Computed values

PBEsol predicts that NiAuBi2 [P-3m1] has a bulk modulus of 95 GPa.
HSE06 gives La2Ir2Ni [Immm] a bulk modulus of 119 GPa.
SevenNet-0+D3(BJ) (machine-learned potential) gives BaMgPO4F [C2/c] a bulk modulus of 88 GPa.
PBEsol gives Ga2Al5Sb7 [R3m] a bulk modulus of 53 GPa.
PBEsol predicts that LaRuRh [Imma] has a bulk modulus of 155 GPa.
PBEsol gives B2NP [Pmn21] a bulk modulus of 228 GPa.
PBEsol predicts that HfNb2WN4 [Pmm2] has a bulk modulus of 336 GPa.
SevenNet-l3i5 (machine-learned potential) gives Hf2ZrTaTi8 [C2/m] a bulk modulus of 112 GPa.